[r2SCAN meta-GGA] Ga2AlSb3 [P6_3mc, no. 186] (remark: doubtful: it includes the strain energy of another functional's geometry): ΔHf = -0.22 eV atom⁻¹
[TPSS] Mg2Ni [Fm-3m, no. 225] (remark: doubtful: it includes the strain energy of another functional's geometry): ΔHf = 0.15 eV atom⁻¹ [lab value: Mg2Ni (P6222): formation enthalpy = -51.9 kJ/mol]
[DFT (PBEsol)] Nb3AsP2 [C2, no. 5]: ΔHf = -0.98 eV atom⁻¹
[r2SCAN meta-GGA] CsCl-type LaAg [Pm-3m, no. 221]: ΔHf = -0.27 eV atom⁻¹
[DFT (PBE)] ZrTi3O8 [P2/m]: ΔHf = -3.08 eV atom⁻¹
[MACE-MPA-0 (machine-learned potential)] InGa4AlN6 [Cm, no. 8]: ΔHf = -0.57 eV atom⁻¹
[r2SCAN meta-GGA] Al3AsBi2 [P3m1, no. 156]: ΔHf = -0.14 eV atom⁻¹
[DFT (PBE)] La4Co2InGe4 [C2/m, no. 12]: ΔHf = -0.67 eV atom⁻¹
[DFT-LDA] ordered Hf0.25Zr0.25Ti0.5O2 [I-4, no. 82] (remark: doubtful: it includes the strain energy of another functional's geometry): ΔHf = -3.63 eV atom⁻¹
[DFT-LDA] TiTaMoSi6 [P2, no. 3] (remark: doubtful: it includes the strain energy of another functional's geometry): ΔHf = -0.59 eV atom⁻¹
[DFT (PBE)] GeS [P6_3/mmc, no. 194]: ΔHf = -0.12 eV atom⁻¹ [lab value: GeS (orthorhombic, Pnma): formation enthalpy = -69 kJ/mol, or -0.358 eV/atom]
[DFT (PBEsol)] FeCl2 [Fm-3m, no. 225] (remark: not the ground state; doubtful: it includes the strain energy of another functional's geometry): ΔHf = -0.36 eV atom⁻¹ [lab value: FeCl2 (lawrencite, R-3m): formation enthalpy = -341.7 kJ/mol (298.15 K)]